Simulation summary

| Compound | Symmetry | Theory | Magnetic-ion contribution to the states at the poorer edge of the DMFT gap (0 if there is no gap or a wide band sets it) [%] |
|---|---|---|---|
| Mg₂Sc₃CrS₈ | R-3m | r²SCAN+DMFT at 600 K | 43 |